Simulation summary

Crystal, Space group, Method, Remark, Computed energy gap [eV], experimental value
Zn2SnGeP4, I-4, HSE06, -, 1.90, -
hexagonal Mg2W3O8, P6_3mc, HSE06, -, 3.04, -
tetragonal Ca2ReO4(AsO4), I-4, r2SCAN, -, 2.66, -
Na3SnCl7, Cm, DD-r²SCANH with spin-orbit coupling, -, 6.09, -
Bi2SeS2, R3m, HSE06, -, 1.07, -
orthorhombic Li4La3Pt4, Immm, r2SCAN, -, 0.00, -
tetragonal NaInTe2, I-42d, HSE06, -, 2.10, -
HfZrOsPdSb2, R3m, PBEsol, -, 1.17, -
orthorhombic RbKPt, Pnma, DD-RSH-CAM with spin-orbit coupling, -, 2.39, -
NF3, P63mc, HSE06+D3, -, 9.29, -
trigonal LiLuMg12Se13S, P3m1, HSE06, -, 0.80, -
tetragonal Sm2O2Te, I4/mmm, HSE06, 4f levels left out, 2.09, -
orthorhombic KNa5(O2)3, Amm2, evGW0, -, 6.51, -
tetragonal Ba4Bi2Te, I-42d, HSE06, -, 1.45, -
monoclinic K3Pb5ThF17, Pm, HSE06, -, 5.56, -
tetragonal ordered Ga0.75Al0.25As, I-42m, HSEsol, -, 1.75, "Ga0.75Al0.25As (alloy, F-43m): band gap = 1.81 eV (film, 300 K, direct, reflectivity)"